[r²SCAN+U] K₃Fe₅(PO₄)₆ in C2/c, no. 15: valence-band separation Ev1 − Ev2 within the VBM spin channel = 0.00 eV
[r²SCAN+U shifted to the HSE06 gap] YCr₄Cm₃O₁₂ in Pm, no. 6: n (λ = 589 nm, E at 3° to b) = 2.23, na(589 nm) = 2.24, refractive index approximately perpendicular to (001) at a wavelength of 589 nm = 2.25